Computed values

Formula & Space group & Functional & Remark & Result \\
\hline
K$_2$Ag$_4$Cr$_3$O$_{12}$ & P1 & r2SCAN & - & volume 16 Å³ per atom \\
GdSc$_2$B$_6$ & C2/m & r2SCAN & - & bulk modulus 179 GPa \\
Ta$_4$B$_3$C & Cmcm & PBE & - & volume 11 Å³ per atom \\
Cr2TiO5 & Cc & r²SCAN+U & - & volume 10 Å³ per atom \\
VOF & P21/c & r²SCAN+rVV10 & - & largest atomic moment 1.52 μB; magnetisation 0.00 T; lead of parallel spins over the best other order -19 meV per magnetic atom \\
CuCrF$_5$ & P$\bar{1}$ & r²SCAN+U & - & net magnetic moment 0.0 μB per atom \\
RbSn$_2$Br$_5$ & I4/mcm & HSEsol & - & formation energy -1.1 eV per atom \\
Hg$_3$WO$_6$ & P$\bar{1}$ & r²SCAN+rVV10 & - & formation energy -1.2 eV per atom \\
12R-BaCrO$_3$ & - & r2SCAN & - & largest atomic moment 2.31 μB; magnetisation 0.09 T; size of the spin polarisation at Fermi level 99 %; lead of parallel spins over the best other order -33 meV per magnetic atom \\
SrCuMnF$_7$ & C2/c & r2SCAN & - & net magnetic moment 0.3 μB per atom \\
SrFe2O4 & Cm & r²SCAN+U & - & density 3.81 g/cm³ \\
BaLaAgS$_3$ & Cmcm & HSE06 & - & computed least direct gap 2.95 eV \\
Y$_3$Os & Pnma & r2SCAN & - & density 7.06 g/cm³; energy above competing phases -20 meV/atom; cohesive energy 5.36 eV/atom; states at Fermi level 0.69 per eV per atom \\
graphite fluoride (CF) & P$\bar{3}$m1 & HSE06 & - & computed least direct gap 4.69 eV \\
EuIr$_6$B$_4$ & P6/mmm & r2SCAN & - & volume 14 Å³ per atom \\
NaCrZrF$_7$ & C2/m & r²SCAN+U & the magnetic order is undecided & largest atomic moment 3.17 μB; magnetisation 0.00 T; lead of parallel spins over the best other order 0.0 meV per magnetic atom \\